[r2SCAN+U] strontium manganese zirconium oxide Sr2MnZrO6 in Fm-3m, (100) surface, outermost layer MnZrO4, subsurface O and, on the other side, outermost layer O, subsurface 2 Sr: mean surface energy γ = 1.29 J/m², tensile surface stress averaged over both faces and all in-plane directions = 2.0 N/m